DFT results

Formula  Symmetry  Theory  TiCu3–AlCu3 mixing energy (Pmmn endmembers as reference) [meV atom⁻¹]
Cu6AlTi  Pmm2, #25  PET-MAD-S 1.6 (machine-learned potential)  38.43